Calculated properties

1. Li6MgTe4 (P-4m2), (104) surface plane: DFT-r2SCAN (remark: may be polar) specific surface energy 0.3 J m-2